First-principles data

Compound; Symmetry; System; Theory; Remark; Electron affinity χ [eV]; experimental value
Ta2O5; No. 59; (010) face, film 19.5 angstroms in thickness; HSE06@PBE; -; 4.0; Ta2O5 (phase not stated): electron affinity = 3.3 eV
ScGaZnO4; R3m; (11-20) surface, 6.5 Å film; GGA-PBEsol; -; 3.5; -
Pt3SeS5; R3; sheet, 2 layers; optB88-vdW; doubtful; 5.1; -
matlockite-type BaFCl; -; (100) face, film 6.5 angstroms in thickness; GGA-PBE; -; 1.1; -